DFT results

| crystal | symmetry | functional | remark | energy of mixing from Mg5CdS3Se3 and Mg5CdTe3Se3 in the Pmm2 structure [meV/atom] |
|---|---|---|---|---|
| Mg5CdTeS2Se3 | Pmm2 | revTPSS | doubtful: it includes the strain energy of another functional's geometry | 22.39 |